Simulation summary

We ran r2SCAN on Sr3Ag2O5 in Immm and found that its nearest neighbours (Ag–O) is 2.09 Å and its nearest neighbours (Sr–O) is 2.45 Å.
When K2AuI in P21/m is calculated with r2SCAN+rVV10, the nearest neighbours (Au–Au) is 2.92 Å, the nearest neighbours (K–Au) is 3.36 Å and the nearest neighbours (K–I) is 3.39 Å.
We ran r2SCAN+rVV10 on CsTlSiTe3 in C2/m and found that its nearest neighbours (Si–Te) is 2.46 Å, its nearest neighbours (Tl–Te) is 3.19 Å and its nearest neighbours (Cs–Te) is 3.73 Å.
We ran r2SCAN on Cu4SnS4 in P21/c and found that its nearest neighbours (Cu–S) is 2.21 Å and its nearest neighbours (Sn–S) is 2.44 Å.
We ran r2SCAN on HfNbNiSi2 in C2/m and found that its nearest neighbours (Ni–Si) is 2.24 Å, its nearest neighbours (Nb–Si) is 2.62 Å and its nearest neighbours (Hf–Si) is 2.72 Å.
We ran r2SCAN+rVV10 on C20H19NO4S in P1 and found that its nearest neighbours (C–H) is 1.08 Å, its nearest neighbours (C–O) is 1.21 Å, its nearest neighbours (C–C) is 1.38 Å, its nearest neighbours (C–N) is 1.38 Å and its nearest neighbours (C–S) is 1.80 Å.
When Y3Pt4Al2 in C2/m is calculated with r2SCAN, the nearest neighbours (Pt–Al) is 2.52 Å and the nearest neighbours (Y–Pt) is 2.82 Å.
We ran r2SCAN on ScPdZn in P-62m and found that its nearest neighbours (Pd–Zn) is 2.59 Å and its nearest neighbours (Sc–Pd) is 2.80 Å.
When CsNb4Cl11 in Pmma is calculated with r2SCAN, the nearest neighbours (Nb–Cl) is 2.42 Å and the nearest neighbours (Cs–Cl) is 3.59 Å.
When ordered Rb0.5K0.5ZnAs in P-3m1 is calculated with r2SCAN+rVV10, the nearest neighbours (Zn–As) is 2.43 Å, the nearest neighbours (K–Zn) is 3.50 Å and the nearest neighbours (Rb–As) is 3.64 Å.
When La2Mg6Sn3 in P-62m is calculated with r2SCAN, the nearest neighbours (Mg–Sn) is 2.81 Å and the nearest neighbours (La–Sn) is 3.49 Å.
When AgCO2N6 in P2/c is calculated with r2SCAN, the nearest neighbours (O–N) is 1.24 Å, the nearest neighbours (N–N) is 1.29 Å, the nearest neighbours (C–N) is 1.32 Å and the nearest neighbours (Ag–N) is 2.21 Å.
We ran r2SCAN on Rh4Sn3Te in Pm and found that its nearest neighbours (Rh–Te) is 2.59 Å and its nearest neighbours (Rh–Sn) is 2.62 Å.
We ran r2SCAN+U+rVV10 on FeGeF4 in C2/c and found that its nearest neighbours (Fe–F) is 1.94 Å and its nearest neighbours (Ge–F) is 1.95 Å.
We ran r2SCAN on LiV4Ru5 in P4/mmm and found that its nearest neighbours (V–Ru) is 2.47 Å and its nearest neighbours (Li–Ru) is 2.59 Å.
When Ca2MnAsO6 in P2_1/m is calculated with r2SCAN+U, the nearest neighbours (As–O) is 1.79 Å, the nearest neighbours (Mn–O) is 1.89 Å and the nearest neighbours (Ca–O) is 2.32 Å.
When Nb3VW4 in P4/mmm is calculated with r2SCAN, the nearest neighbours (V–W) is 2.71 Å and the nearest neighbours (Nb–W) is 2.78 Å.
When CeAgOTe in P4/nmm is calculated with r2SCAN, the nearest neighbours (Ce–O) is 2.39 Å and the nearest neighbours (Ag–Te) is 2.90 Å.
We ran r2SCAN+rVV10 on Rb4Mg3Cl10 in I4/mmm and found that its nearest neighbours (Mg–Cl) is 2.47 Å and its nearest neighbours (Rb–Cl) is 3.24 Å.
When Tl2PbZnBr6 in P1 is calculated with r2SCAN+rVV10, the nearest neighbours (Zn–Br) is 2.38 Å, the nearest neighbours (Pb–Br) is 2.80 Å and the nearest neighbours (Tl–Br) is 3.22 Å.
When Ca2Ni3Ga in P63/mmc is calculated with r2SCAN, the nearest neighbours (Ni–Ga) is 2.53 Å and the nearest neighbours (Ca–Ni) is 2.96 Å.
We ran r2SCAN+rVV10 on C38H30S2 in P-1 and found that its nearest neighbours (C–H) is 1.08 Å, its nearest neighbours (C–C) is 1.36 Å and its nearest neighbours (C–S) is 1.74 Å.
When C4H6O3 in P2_1/c is calculated with r2SCAN+rVV10, the nearest neighbours (C–H) is 1.09 Å and the nearest neighbours (C–O) is 1.22 Å.
We ran r2SCAN on Ni5Rh4Cu in C2/m and found that its nearest neighbours (Ni–Rh) is 2.52 Å, its nearest neighbours (Ni–Ni) is 2.53 Å and its nearest neighbours (Rh–Cu) is 2.57 Å.